When gaseous WCl3Br (name: bromotrichlorotungsten) is calculated with binary-encounter-Bethe (BEB) theory on Hartree-Fock orbitals with an ωB97M-V threshold (remark: not checked against measurements; Hartree-Fock's electronic state may differ from DFT's), the electron-impact total ionization cross section (TICS) at 70 eV is 16.8 Å², the electron-impact total ionization cross section (TICS) at 100 eV is 16.2 Å², the electron-impact total ionization cross section (TICS) at 200 eV is 12.6 Å², the electron-impact total ionization cross section (TICS) at 500 eV is 7.28 Å² and the electron-impact total ionization cross section (TICS) at 1000 eV is 4.38 Å².